Simulation summary

- barium tin sulfide (BaSnS2) [No. 14]: r2SCAN+rVV10 CBM effective mass 0.53 m_e
- B2 YRh [No. 221]: r²SCAN volumetric mass density 7.98 g cm⁻³, formation energy ΔEcp relative to the most competing phases -80 meV per atom, cohesive energy per atom 5.65 eV per atom, Fermi-level density of states 0.43 per eV per atom
- lithium barium yttrium oxide (LiBaYO3) [No. 63]: r2SCAN+rVV10 average volume per atom 14.5 Å3/atom
- tantalum niobium gallium boride (TaNb2GaB4) [No. 187]: r²SCAN average volume per atom 11.2 Å3/atom